First-principles data

bare Ir(111), surface Ir atom (bonded to 9 Ir, and to C of the adsorbate; 0.1 Å above the adsorbate-free surface's top heavy atom) beside intact adsorbed CF3COOH, coverage 0.98 per nm²; PBEsol ΔSCF on r²SCAN+rVV10 geometries (remark: its lab check passed, but had no case like this); core-level Ir 4f7/2 binding energy (from the Fermi level, calibrated to one measured line): 60.49 eV; core-level Ir 4f7/2 binding-energy shift (relative to the substrate's own line): -0.31 eV